Relaxed structures from a DFT study of a Si dangling bond (backed by two C and one O) near the interface of SiO2 on 3C-SiC(001)

They can include metastable forms and reference structures, such as a clean host or a free molecule. Learned potentials proposed many of the starting structures, and made any amorphous part.

A periodic cell (C78H3O73Si115, charge -1), relaxed in r2SCAN:
269
Lattice="11.1075 0 0 0 11.1075 0 -0.1106 0.0159 25.7535" pbc="T T T"
O 3.443 0.261 0.015
O 10.195 1.28 -0.002
O 6.012 2.008 0.014
O 4.908 9.185 0.029
O 0.66 10.076 0.005
O 9.339 8.15 0.098
Si 0.542 4.446 0.486
Si 3.572 5.649 0.469
Si 7.893 4.883 0.56
Si 5.774 7.939 0.62
Si 8.415 9.532 0.589
Si 2.711 1.549 0.686
Si 10.993 0.115 0.838
Si 6.855 0.74 0.833
Si 9.392 2.444 0.849
Si 5.246 3.221 0.791
Si 10.149 6.966 0.808
Si 1.473 8.869 0.777
Si 4.198 10.294 0.931
C 2.082 5.074 1.529
C 4.623 6.811 1.605
C 6.484 4.262 1.725
C 7.155 8.582 1.707
C 1.271 0.945 1.787
C 3.845 2.502 1.814
C 10.654 3.456 1.772
C 8.9 5.962 1.759
C 0.371 7.783 1.816
C 9.72 10.307 1.813
C 5.478 0.021 1.947
C 8.087 1.711 1.923
C 2.865 9.441 1.882
Si 2.935 3.836 2.773
Si 5.543 5.563 2.755
Si 1.259 6.419 2.757
Si 8.013 7.275 2.786
Si 3.755 8.082 2.817
Si 8.911 0.434 2.942
Si 0.422 2.211 2.87
Si 7.264 3.014 2.91
Si 9.778 4.719 2.868
Si 10.579 9.025 2.888
Si 6.353 9.821 2.896
Si 2.066 10.744 2.941
Si 4.659 1.289 2.966
C 4.228 4.719 3.87
C 11.084 5.581 3.911
C 6.764 6.427 3.919
C 2.508 7.236 3.919
C 9.306 8.121 3.932
C 5.048 8.944 3.946
C 3.35 0.457 4.034
C 10.235 1.323 3.975
C 5.948 2.176 4
C 1.686 3.04 3.96
C 8.522 3.883 3.999
C 0.772 9.87 3.988
C 7.63 10.671 4.009
Si 5.073 3.458 5.025
Si 0.817 4.31 5.029
Si 7.639 5.165 5.03
Si 3.374 5.98 5.001
Si 10.2 6.855 5.003
Si 5.914 7.687 5.027
Si 1.649 8.55 5.014
Si 4.211 10.247 5.048
Si 11.054 0.04 5.067
Si 6.787 0.868 5.061
Si 2.51 1.751 5.071
Si 9.369 2.593 5.057
Si 8.482 9.394 5.054
C 5.497 0.006 6.144
C 8.08 1.726 6.138
C 3.798 2.602 6.145
C 10.649 3.453 6.146
C 6.353 4.308 6.123
C 2.095 5.15 6.125
C 8.926 6.01 6.128
C 4.634 6.841 6.122
C 0.37 7.704 6.111
C 7.198 8.542 6.142
C 2.924 9.402 6.133
C 9.772 10.264 6.136
C 1.228 0.892 6.162
Si 8.926 0.439 7.213
Si 4.648 1.301 7.218
Si 0.378 2.165 7.239
Si 7.214 3.015 7.197
Si 2.938 3.874 7.221
Si 9.779 4.729 7.219
Si 5.494 5.575 7.207
Si 1.229 6.432 7.202
Si 8.071 7.279 7.224
Si 3.779 8.126 7.209
Si 10.635 8.988 7.207
Si 6.357 9.833 7.222
Si 2.076 10.699 7.223
C 3.355 0.451 8.322
C 10.199 1.288 8.316
C 5.944 2.158 8.294
C 1.661 3.025 8.332
C 8.493 3.856 8.304
C 4.215 4.729 8.306
C 11.064 5.586 8.317
C 6.775 6.415 8.304
C 2.491 7.292 8.306
C 9.369 8.14 8.315
C 5.061 8.983 8.31
C 0.793 9.844 8.316
C 7.658 10.688 8.307
Si 11.043 0.008 9.414
Si 6.812 0.872 9.369
Si 2.507 1.742 9.414
Si 9.344 2.563 9.389
Si 5.084 3.442 9.37
Si 0.802 4.307 9.411
Si 7.629 5.132 9.381
Si 3.341 6.011 9.377
Si 10.222 6.869 9.411
Si 5.923 7.698 9.38
Si 1.637 8.569 9.408
Si 8.527 9.419 9.403
Si 4.207 10.27 9.393
C 5.525 0.029 10.428
C 8.923 5.987 10.443
C 7.241 8.54 10.442
C 1.196 0.876 10.498
C 8.09 1.695 10.501
C 3.818 2.62 10.477
C 10.618 3.417 10.476
C 6.352 4.264 10.487
C 2.072 5.197 10.504
C 4.611 6.852 10.462
C 2.901 9.419 10.505
C 0.383 7.743 10.554
C 9.793 10.265 10.563
Si 4.692 1.313 11.508
Si 9.744 4.697 11.515
Si 5.471 5.574 11.526
Si 8.087 7.25 11.528
Si 6.384 9.835 11.464
Si 0.357 2.159 11.594
Si 7.229 2.959 11.571
Si 2.95 3.927 11.553
Si 3.763 8.123 11.565
Si 2.054 10.729 11.582
Si 8.938 0.439 11.663
Si 1.215 6.46 11.651
Si 10.642 8.997 11.706
C 3.397 0.494 12.541
C 6.765 6.42 12.548
C 5.097 9.008 12.506
C 1.696 3.03 12.577
C 8.467 3.854 12.631
C 10.99 5.545 12.603
C 7.623 10.619 12.636
C 5.979 2.099 12.7
C 4.205 4.772 12.703
C 9.347 8.046 12.743
C 10.178 1.342 12.847
C 2.496 7.297 12.843
C 0.802 9.928 12.841
Si 5.982 7.764 13.547
Si 4.244 10.294 13.52
Si 2.668 1.829 13.612
Si 0.777 4.267 13.604
Si 7.483 5.085 13.626
Si 6.632 0.625 13.736
Si 5.083 3.437 13.673
Si 9.953 6.563 13.778
Si 8.361 9.279 13.757
Si 9.419 2.808 13.854
Si 3.611 6.151 13.908
Si 1.86 8.774 13.886
Si 0.197 0.28 13.967
O 3.856 2.631 14.447
O 6.277 4.289 14.448
O 4.877 7.042 14.44
O 3.176 9.551 14.445
O 5.329 11.04 14.431
O 1.549 1.071 14.493
O 10.742 3.521 14.466
H 1.7 4.892 14.507
O 8.628 5.859 14.47
O 7.089 8.509 14.477
H 9.211 9.767 14.829
O 7.535 0.609 15.075
O 10.859 6.59 15.108
O 8.547 2.804 15.249
O 1.18 8.591 15.342
O 3.205 5.742 15.432
O 10.662 0.06 15.459
Si 7.894 1.673 16.216
Si 0.44 7.493 16.232
H 6.043 9.527 16.788
Si 10.565 0.757 16.926
Si 2.651 5.576 16.93
O 6.565 2.036 17.049
O 0.211 2.185 16.957
O 2.108 4.058 16.951
O 8.997 1.062 17.203
O 1.43 6.619 17.152
O 10.45 8.174 17.16
O 5.974 9.516 17.746
Si 1.181 3.1 17.85
O 5.655 4.237 17.949
O 3.693 5.877 18.128
O 6.109 6.867 18.116
O -0.011 10.906 18.11
Si 6.06 2.745 18.415
O 8.246 8.313 18.421
O 2.152 2.043 18.593
Si 5.219 5.632 18.63
Si 9.767 7.872 18.59
Si 6.651 8.318 18.591
O 0.34 4.083 18.825
O 9.836 6.28 18.903
O 4.782 2.005 19.128
O 7.351 2.831 19.384
Si 10.597 10.478 19.596
Si 3.274 2.175 19.74
Si 10.564 5.086 19.729
O 10.525 8.843 19.665
O 9.089 11.021 19.782
O 5.473 5.496 20.221
O 6.326 8.562 20.155
O 3.119 3.668 20.318
O 9.476 4.118 20.435
O 0.413 0.093 20.708
Si 8.172 3.201 20.732
O 0.395 5.909 20.759
O 6.637 11.108 20.792
O 2.823 1.195 20.949
O 2.017 8.229 20.905
Si 8.223 0.251 21.098
O 4.253 9.773 21.107
Si 5.862 9.719 21.19
O 8.524 1.803 21.47
O 2.921 5.907 21.451
Si 1.552 6.764 21.471
O 7.221 4.064 21.686
Si 5.928 5.009 21.701
Si 1.543 0.581 21.767
Si 3.208 4.362 21.773
Si 2.977 9.154 21.877
O 4.702 4.166 22.334
O 8.705 10.315 22.253
O 2.1 10.364 22.49
O 6.26 6.259 22.626
O 6.323 9.416 22.71
O 2.141 3.825 22.829
O 0.949 1.595 22.902
O 1.167 6.957 23.04
O 3.449 8.223 23.111
O 8.212 7.772 23.296
Si 7.86 9.365 23.281
Si 1.428 2.834 23.871
Si 7.109 6.737 23.904
Si 2.417 7.348 24.004
O 3.112 6.082 24.682
O 8.043 9.96 24.745
O 0.382 3.674 24.779
O 7.685 5.559 24.822
O 6.093 7.401 24.937
O 2.406 2.366 25.05
O 1.941 8.146 25.268
O 8.53 3.566 25.718
O 4.38 4.402 25.715
O 10.83 5.844 25.707

A periodic cell (C78H3O73Si115, net moment 1 μB), relaxed in r2SCAN:
269
Lattice="11.1075 0 0 0 11.1075 0 -0.1106 0.0159 25.7535" pbc="T T T"
O 9.44 8.052 0.018
O 4.943 9.182 0.014
Si 0.569 4.396 0.487
Si 7.909 4.893 0.54
Si 3.526 5.684 0.468
Si 5.767 7.912 0.609
Si 8.564 9.295 0.629
Si 2.717 1.551 0.661
Si 10.994 0.102 0.816
Si 6.723 0.927 0.774
Si 9.398 2.44 0.81
Si 5.193 3.309 0.794
Si 10.215 6.886 0.815
Si 1.49 8.861 0.759
Si 4.195 10.28 0.896
C 2.08 5.059 1.543
C 4.608 6.821 1.607
C 6.484 4.28 1.711
C 7.189 8.553 1.687
C 1.272 0.934 1.762
C 3.842 2.508 1.805
C 10.651 3.432 1.76
C 8.924 5.944 1.756
C 0.397 7.762 1.805
C 9.712 10.268 1.789
C 5.505 0.021 1.886
C 8.07 1.681 1.857
C 2.875 9.44 1.867
Si 2.932 3.829 2.78
Si 5.536 5.568 2.754
Si 1.271 6.4 2.767
Si 8.033 7.244 2.801
Si 3.757 8.083 2.814
Si 8.895 0.408 2.914
Si 4.665 1.29 2.947
Si 0.422 2.192 2.857
Si 7.259 3.01 2.889
Si 9.791 4.696 2.866
Si 10.601 8.998 2.891
Si 6.376 9.818 2.871
Si 2.073 10.738 2.922
C 10.223 1.3 3.94
C 1.683 3.024 3.949
C 4.232 4.711 3.863
C -0.018 5.564 3.906
C 6.769 6.417 3.909
C 2.516 7.23 3.914
C 9.318 8.105 3.926
C 5.064 8.946 3.916
C 3.365 0.448 4.005
C 5.955 2.167 3.978
C 8.524 3.86 3.974
C 0.781 9.861 3.968
C 7.632 10.66 3.99
Si 9.37 2.573 5.044
Si 5.077 3.448 5.018
Si 0.821 4.294 5.027
Si 7.642 5.146 5.022
Si 3.38 5.972 5
Si 10.209 6.837 5.005
Si 5.922 7.685 5.018
Si 1.656 8.541 5.01
Si 8.489 9.383 5.049
Si 4.222 10.241 5.035
Si 11.054 0.027 5.052
Si 6.791 0.859 5.054
Si 2.517 1.74 5.059
C 1.232 0.878 6.139
C 8.083 1.713 6.123
C 3.804 2.59 6.129
C 10.649 3.435 6.13
C 6.358 4.296 6.109
C 2.099 5.138 6.114
C 8.929 5.992 6.114
C 4.643 6.837 6.108
C 0.377 7.694 6.101
C 7.205 8.534 6.129
C 2.933 9.396 6.114
C 9.777 10.254 6.121
C 5.502 11.105 6.129
Si 8.931 0.427 7.208
Si 4.652 1.291 7.212
Si 0.382 2.152 7.23
Si 7.219 3.003 7.192
Si 2.944 3.862 7.215
Si 9.782 4.713 7.214
Si 5.5 5.566 7.2
Si 1.235 6.42 7.198
Si 8.076 7.266 7.217
Si 3.785 8.119 7.202
Si 10.64 8.977 7.202
Si 6.362 9.824 7.217
Si 2.08 10.689 7.213
C 3.358 0.441 8.308
C 10.204 1.276 8.303
C 5.948 2.147 8.283
C 1.664 3.013 8.318
C 8.497 3.844 8.293
C 4.221 4.719 8.293
C 11.068 5.574 8.304
C 6.78 6.406 8.293
C 2.497 7.283 8.293
C 9.373 8.129 8.302
C 5.066 8.975 8.299
C 0.798 9.834 8.303
C 7.662 10.678 8.296
Si 6.817 0.862 9.365
Si 2.51 1.731 9.407
Si 9.349 2.551 9.384
Si 5.088 3.433 9.364
Si 0.806 4.295 9.405
Si 7.633 5.121 9.376
Si 3.346 6.002 9.371
Si 10.226 6.858 9.404
Si 5.927 7.689 9.375
Si 1.641 8.56 9.402
Si 8.531 9.409 9.398
Si 4.211 10.261 9.387
Si 11.047 11.105 9.408
C 5.529 0.019 10.418
C 8.927 5.977 10.433
C 7.246 8.53 10.433
C 1.2 0.867 10.487
C 8.095 1.685 10.492
C 3.821 2.61 10.465
C 10.622 3.406 10.466
C 6.355 4.254 10.478
C 2.076 5.186 10.492
C 4.615 6.843 10.452
C 0.387 7.733 10.543
C 2.905 9.411 10.496
C 9.797 10.255 10.554
Si 4.695 1.304 11.503
Si 2.954 3.917 11.547
Si 9.749 4.687 11.509
Si 5.474 5.565 11.522
Si 8.092 7.24 11.524
Si 6.388 9.825 11.461
Si 0.36 2.148 11.59
Si 7.234 2.949 11.566
Si 1.219 6.451 11.644
Si 3.766 8.114 11.56
Si 2.056 10.721 11.579
Si 8.942 0.429 11.66
Si 10.646 8.989 11.701
C 3.401 0.484 12.534
C 6.769 6.41 12.54
C 5.101 8.997 12.499
C 1.701 3.019 12.568
C 8.472 3.845 12.623
C 10.995 5.535 12.594
C 7.627 10.611 12.629
C 5.981 2.09 12.69
C 4.207 4.764 12.696
C 9.352 8.037 12.735
C 10.182 1.333 12.842
C 2.499 7.29 12.833
C 0.803 9.923 12.836
Si 5.987 7.753 13.543
Si 4.248 10.284 13.514
Si 2.671 1.819 13.608
Si 0.784 4.258 13.596
Si 7.488 5.076 13.62
Si 6.635 0.619 13.731
Si 5.087 3.429 13.667
Si 9.426 2.802 13.849
Si 9.959 6.554 13.773
Si 8.366 9.271 13.751
Si 3.61 6.144 13.907
Si 1.861 8.769 13.878
Si 0.196 0.276 13.977
O 3.86 2.623 14.44
O 6.282 4.28 14.439
O 4.88 7.029 14.433
O 3.181 9.539 14.438
O 5.332 11.031 14.425
O 1.553 1.063 14.492
O 10.751 3.511 14.458
H 1.714 4.881 14.493
O 8.635 5.849 14.462
O 7.097 8.498 14.466
H 9.22 9.768 14.817
O 7.534 0.617 15.071
O 10.87 6.583 15.099
O 8.557 2.806 15.244
O 1.171 8.6 15.329
O 3.192 5.747 15.431
O 10.658 0.077 15.473
Si 7.886 1.687 16.21
Si 0.431 7.504 16.223
Si 10.542 0.767 16.945
Si 2.636 5.591 16.931
O 6.552 2.077 17.023
O 0.191 2.193 16.988
O 2.073 4.08 16.965
H 5.888 9.63 16.993
O 10.43 8.193 17.132
O 8.97 1.068 17.215
O 1.425 6.646 17.156
Si 1.156 3.121 17.873
O 5.691 4.284 17.984
O 5.921 9.598 17.952
O 3.688 5.884 18.122
O -0.058 10.921 18.144
O 6.081 6.938 18.202
Si 6.065 2.77 18.405
O 8.235 8.364 18.412
O 2.137 2.08 18.625
Si 9.749 7.889 18.561
Si 5.205 5.669 18.655
Si 6.657 8.369 18.699
O 0.314 4.098 18.858
O 9.797 6.291 18.851
O 4.782 2.024 19.103
O 7.361 2.804 19.372
Si 10.597 10.457 19.631
Si 3.287 2.186 19.745
Si 10.517 5.124 19.715
O 10.532 8.821 19.654
O 9.093 10.963 19.921
O 5.418 5.531 20.253
O 6.448 8.589 20.295
O 3.174 3.667 20.358
O 9.413 4.189 20.441
O 0.447 0.051 20.729
Si 8.146 3.223 20.724
O 0.317 5.978 20.748
O 6.648 0.049 20.889
O 2.849 1.186 20.947
O 2.007 8.26 20.886
O 4.282 9.754 21.099
Si 8.232 0.3 21.204
Si 5.884 9.758 21.267
O 2.84 5.923 21.428
Si 1.494 6.808 21.447
O 8.562 1.859 21.491
O 7.133 4.017 21.673
Si 5.908 5.043 21.713
Si 1.582 0.559 21.768
Si 3.186 4.403 21.789
Si 2.999 9.142 21.86
O 4.661 4.301 22.425
O 2.155 10.358 22.509
O 8.656 10.473 22.482
O 6.378 6.295 22.581
O 2.106 3.842 22.824
O 6.264 9.527 22.836
O 0.981 1.566 22.91
O 1.12 7.022 23.022
O 3.467 8.175 23.075
O 8.176 7.91 23.405
Si 7.782 9.487 23.434
Si 1.444 2.816 23.858
Si 7.13 6.77 23.908
Si 2.392 7.359 23.972
O 3 6.069 24.688
O 0.381 3.6 24.801
O 7.767 5.613 24.821
O 6.032 7.308 24.941
O 2.455 2.385 25.032
O 7.923 9.992 24.98
O 2.005 8.212 25.237
O 3.336 0.274 25.747
O 10.069 1.269 25.732
O 5.82 2.142 25.702
O 8.516 3.56 25.695
O 4.357 4.469 25.703
O 10.874 5.792 25.688
O 0.533 10.066 25.748

A periodic cell (C78H3O73Si115, charge +1), relaxed in r2SCAN:
269
Lattice="11.1075 0 0 0 11.1075 0 -0.1106 0.0159 25.7535" pbc="T T T"
O 9.454 8.101 0.039
Si 0.597 4.376 0.462
Si 7.963 4.901 0.51
Si 3.542 5.629 0.477
Si 2.743 1.506 0.649
Si 5.772 7.83 0.596
Si 1.516 8.822 0.7
Si 8.559 9.292 0.703
Si 11.018 0.075 0.806
Si 9.442 2.43 0.756
Si 5.221 3.273 0.757
Si 10.234 6.882 0.79
Si 4.21 10.212 0.848
Si 6.718 0.932 0.864
C 2.103 5.008 1.542
C 4.623 6.768 1.609
C 1.301 0.897 1.747
C 10.675 3.401 1.734
C 6.518 4.244 1.666
C 8.961 5.922 1.744
C 7.198 8.485 1.691
C 8.117 1.611 1.794
C 3.887 2.462 1.778
C 0.435 7.729 1.772
C 2.902 9.388 1.828
C 9.745 10.245 1.802
C 5.558 11.05 1.832
Si 5.561 5.524 2.746
Si 0.449 2.16 2.84
Si 2.961 3.785 2.771
Si 9.825 4.666 2.847
Si 1.298 6.362 2.753
Si 8.064 7.194 2.806
Si 3.776 8.038 2.804
Si 8.937 0.365 2.924
Si 4.696 1.254 2.929
Si 7.281 2.985 2.862
Si 10.644 8.957 2.882
Si 6.407 9.748 2.878
Si 2.101 10.69 2.896
C 4.261 4.667 3.849
C 10.251 1.271 3.927
C 5.991 2.124 3.947
C 1.712 2.981 3.932
C 8.554 3.813 3.941
C 0.011 5.528 3.89
C 6.795 6.369 3.899
C 2.539 7.193 3.902
C 9.352 8.069 3.912
C 5.085 8.905 3.904
C 3.405 0.399 3.971
C 0.817 9.823 3.953
C 7.657 10.622 3.975
Si 6.821 0.821 5.049
Si 2.549 1.699 5.043
Si 9.399 2.538 5.038
Si 5.105 3.409 5.008
Si 0.851 4.258 5.017
Si 7.667 5.102 5.013
Si 3.406 5.935 4.992
Si 10.239 6.799 4.998
Si 5.949 7.642 5.014
Si 1.685 8.504 5.006
Si 8.521 9.344 5.044
Si 4.25 10.2 5.031
Si -0.021 11.097 5.043
C 1.264 0.842 6.12
C 8.11 1.68 6.109
C 3.833 2.55 6.111
C 10.676 3.402 6.115
C 6.385 4.255 6.096
C 2.127 5.103 6.101
C 8.955 5.953 6.097
C 4.668 6.8 6.096
C 0.403 7.66 6.089
C 7.232 8.498 6.114
C 2.961 9.362 6.104
C 9.806 10.222 6.106
C 5.529 11.071 6.115
Si 8.959 0.395 7.202
Si 4.679 1.257 7.208
Si 0.412 2.119 7.221
Si 7.246 2.968 7.19
Si 2.971 3.828 7.206
Si 9.81 4.68 7.209
Si 5.526 5.531 7.194
Si 1.262 6.387 7.193
Si 8.102 7.231 7.21
Si 3.813 8.085 7.199
Si 10.667 8.945 7.196
Si 6.39 9.791 7.212
Si 2.108 10.656 7.209
C 3.385 0.411 8.298
C 10.232 1.247 8.29
C 5.974 2.115 8.274
C 1.692 2.983 8.304
C 8.522 3.814 8.284
C 4.246 4.687 8.281
C -0.014 5.544 8.293
C 6.806 6.375 8.282
C 2.522 7.253 8.284
C 9.397 8.098 8.289
C 5.093 8.945 8.289
C 0.823 9.804 8.293
C 7.688 10.647 8.284
Si 6.842 0.831 9.362
Si 2.536 1.704 9.403
Si 9.376 2.523 9.38
Si 5.113 3.404 9.361
Si 0.833 4.267 9.399
Si 7.658 5.094 9.374
Si 3.372 5.972 9.367
Si 10.252 6.832 9.399
Si 5.953 7.66 9.373
Si 1.667 8.531 9.399
Si 8.556 9.38 9.394
Si 4.236 10.232 9.386
Si -0.035 11.076 9.404
C 8.954 5.955 10.424
C 4.638 6.817 10.446
C 7.271 8.505 10.428
C 5.554 11.098 10.414
C 1.224 0.843 10.476
C 8.119 1.658 10.483
C 3.845 2.583 10.459
C 10.649 3.381 10.457
C 6.376 4.23 10.471
C 2.1 5.16 10.485
C 0.41 7.709 10.536
C 2.928 9.387 10.49
C 9.819 10.23 10.545
Si 4.719 1.278 11.502
Si 2.977 3.891 11.545
Si 9.777 4.667 11.503
Si 5.494 5.542 11.525
Si 8.119 7.217 11.523
Si 6.413 9.8 11.465
Si 0.385 2.121 11.585
Si 7.256 2.926 11.559
Si 1.243 6.428 11.643
Si 3.788 8.091 11.559
Si 2.076 10.702 11.578
Si 8.965 0.406 11.659
Si 10.67 8.969 11.7
C 3.425 0.457 12.533
C 6.795 6.387 12.536
C 5.125 8.969 12.5
C 1.725 2.988 12.56
C 8.496 3.83 12.602
C 11.024 5.511 12.598
C 7.65 10.592 12.635
C 6.003 2.069 12.685
C 4.22 4.747 12.699
C 9.38 8.015 12.732
C 10.201 1.315 12.835
C 2.514 7.279 12.828
C 0.817 9.92 12.83
Si 6.013 7.725 13.548
Si 4.271 10.255 13.516
Si 2.695 1.792 13.609
Si 0.814 4.226 13.596
Si 7.516 5.053 13.615
Si 6.656 0.603 13.739
Si 5.107 3.41 13.664
Si 9.448 2.792 13.825
Si 9.989 6.535 13.778
Si 8.394 9.251 13.752
Si 3.615 6.139 13.912
Si 1.868 8.767 13.869
Si 0.203 0.28 14.005
O 3.882 2.602 14.438
O 6.302 4.263 14.428
O 4.907 6.994 14.435
O 3.202 9.507 14.439
O 5.355 11.003 14.425
O 1.58 1.04 14.499
O 10.78 3.475 14.453
H 1.75 4.829 14.5
O 8.665 5.823 14.456
O 7.129 8.472 14.462
H 9.255 9.768 14.808
O 7.539 0.644 15.089
O 10.893 6.591 15.112
O 8.557 2.844 15.198
O 1.125 8.66 15.3
O 3.138 5.806 15.436
O 10.646 0.172 15.513
Si 7.865 1.767 16.188
Si 0.398 7.575 16.22
O 6.516 2.23 16.936
Si 2.597 5.705 16.948
Si 10.513 0.863 16.99
O 0.241 2.242 17.094
O 1.975 4.223 17.052
O 10.371 8.269 17.093
H 5.595 9.793 17.15
O 8.944 1.207 17.234
O 1.416 6.789 17.186
Si 1.035 3.316 17.989
O 5.674 4.379 18.13
O 3.688 6.001 18.098
O 5.721 9.718 18.098
O 6.095 7.06 18.19
O 10.937 11.003 18.211
O 8.146 8.636 18.28
Si 5.977 2.806 18.354
Si 9.611 8.029 18.494
Si 5.188 5.819 18.673
Si 6.603 8.512 18.712
O 0.035 4.282 18.823
O 9.519 6.437 18.797
O 4.652 1.984 18.865
O 2.002 2.501 18.983
O 7.232 2.703 19.37
O 10.398 8.887 19.641
Si 10.217 5.28 19.691
Si 10.5 10.515 19.692
Si 3.34 2.199 19.817
O 9.031 11.047 20.104
O 5.317 5.863 20.287
O 6.527 8.687 20.339
O 9.096 4.357 20.41
Si 7.906 3.301 20.71
O 3.767 3.452 20.727
O 0.415 0.024 20.779
O -0.035 6.144 20.764
O 2.866 1.054 20.87
O 1.933 8.176 20.863
O 6.548 0.134 20.975
O 2.477 5.648 21.032
O 4.251 9.651 21.053
Si 8.118 0.448 21.32
Si 5.837 9.803 21.294
Si 1.331 6.732 21.36
O 8.41 2.018 21.565
O 6.759 4.016 21.575
Si 5.845 5.326 21.711
Si 1.613 0.494 21.75
Si 3.222 4.474 21.831
Si 2.963 9.04 21.806
O 6.725 6.418 22.489
O 2.161 10.271 22.488
O 4.538 5 22.604
O 8.482 10.738 22.71
O 1.072 1.538 22.898
O 2.194 3.84 22.875
O 6.131 9.636 22.913
O 1.141 6.853 22.981
O 3.461 8.024 22.979
O 8.103 8.186 23.647
Si 7.601 9.719 23.598
Si 1.497 2.791 23.849
Si 7.208 6.857 23.941
Si 2.378 7.283 23.928
O 2.937 6.04 24.75
O 0.413 3.566 24.787
O 7.913 5.705 24.828
O 5.977 7.155 24.938
O 2.489 2.36 25.042
O 1.994 8.255 25.113
O 7.698 10.235 25.231
O 3.374 0.236 25.722
O 10.094 1.234 25.705
O 5.881 2.049 25.682
O 8.529 3.545 25.657
O 4.378 4.425 25.667
O 10.892 5.775 25.672
O 4.875 9.136 25.736
O 0.541 10.042 25.735
